{"formula": "triclinic C16H12CoN8", "sg": "P-1, #2", "xc": "r2SCAN+rVV10", "electron effective mass m_n* (density of states) [m₀]": 16, "effective density of states in the conduction band at 300 K [per cm³]": 1.6e+21, "CB1–CB2 separation within the CBM spin channel [eV]": 1.05, "m_h* [m₀]": 3.3, "in-plane hole effective mass m*_h,∥ [m₀]": 2.2, "m_h* (DOS) [m₀]": 5.7}
{"formula": "tetragonal HfSbAs", "sg": "P4/nmm, #129", "xc": "r²SCAN", "cell volume per atom [Å³/atom]": 21.2}